DFT results

With HSE06 (partly with r²SCAN force constants) + T-matrix and Boltzmann transport, we obtain for a Cd-on-Si substitution in 3C-CSi [F-43m] (charge -2, no free-carrier scattering, 1e20 defects/cm³) (remark: the same calculation in r2SCAN missed its lab check on dopants that give free carriers; the defect's scattering is probably a little low; may not be converged in the phonon mesh; from a small supercell, whose images affect the defect strongly) a κph at 300 K for a 20 nm phonon-boundary scattering length of 31.0 W/m·K, a κph at 300 K for a 100 nm phonon-boundary scattering length of 69.1 W/m·K and a κph at 300 K for a 1000 nm phonon-boundary scattering length of 110 W/m·K.